* Tl2MgCaBr6 (R-3): DFT (LDA) mean atomic volume 29.4 Å³/atom